When the reaction [C6H6N]* + W(CO)6 → [C6H6N]W(CO)5* + CO at a full inhibitor layer of aniline (bound by aniline → C6H6N* + ½ H2; 4.5 per nm²) on clean TiN(100) (1.78 nm² cell, gas at 10 Pa) is calculated with transition-state theory on optB88-vdW//r2SCAN+rVV10 (remark: not checked against measurements; from a constrained structure, not a true saddle; its electronic state is in doubt; the final products' energy is unknown; with estimated vibrations), the log10 of the net turnover frequency in s⁻¹ at 150 °C, neglecting competing reactions is -63.1, the log10 of the net turnover frequency in s⁻¹ at 250 °C, neglecting competing reactions is -51.4 and the log10 of the net turnover frequency in s⁻¹ at 350 °C, neglecting competing reactions is -43.5.

When the reaction O-H* + MoCl5 → O-MoCl4* + HCl at a full inhibitor layer of trimethoxy(propyl)silane (bound by Si(nPr)(OMe)3 + H* → SiC5H13O2* + CH4O; 2.5 per nm²) on a-HfO2 (6.7 OH/nm²) (1.19 nm² cell) is calculated with r2SCAN+rVV10 (remark: not checked against measurements; one patch of a glass that a learned potential made; other bonds change too), the E(separated products) − E(separated reactants) is 1.15 eV.

When the reaction OH* + Si(OH)(OtBu)3 → C12H27O4Si* + H2O (Si(OH)(OtBu)3 = tris(tert-butoxy)(hydroxy)silane) at a full inhibitor layer of (dimethylamino)trimethylsilane (bound by SiMe3(NMe2) + H* → SiC3H9* + C2H7N; 2.8 per nm²) on a-SiO2 (4.1 OH/nm²) (1.45 nm² cell, gas at 10 Pa) is calculated with transition-state theory on r2SCAN+rVV10 (remark: not checked against measurements; one patch of a glass that a learned potential made; the slab has a lower form; with estimated vibrations), the kB T² d ln k/dT for the reaction from the adsorbed state at 250 °C is 2.71 eV, the log10 of the forward prefactor in s⁻¹ at 250 °C, with the adsorbed state as the initial state is 12.6, the log10[k(250 °C)/s⁻¹] for the adsorbed precursor state reacting is -13.5 and the log10 of the reactive uptake coefficient at 250 °C is -27.2.

When MoF6 adsorbed on a full inhibitor layer of ethanol (bound by EtOH → C2H5O* + ½ H2; 6.7 per nm²), less one molecule per cell, on clean (110) facet of W (1.48 nm² cell) is calculated with optB88-vdW//r2SCAN+rVV10 (remark: not checked against measurements; the adsorbed precursor is ionized, so this holds only at about one per cell; the reference layer relaxed to a lower form), the molecular adsorption energy (negative if bound) is -1.81 eV.

When the reaction CoCp2 → C10H9Co* + H* (by C-H scission; CoCp2 = bis(cyclopentadienyl)cobalt) at a full inhibitor layer of aniline (bound by aniline → C6H6N* + ½ H2; 1.9 per nm²), less one molecule per cell, on clean (0001) facet of Ru (1.57 nm² cell) is calculated with r2SCAN+rVV10, the Bader charge of the reacting Ru atom at the transition state is 0.05 e, the Bader charge of the reacting C atom at the transition state is -0.28 e and the Bader charge of the reacting H atom at the transition state is -0.01 e.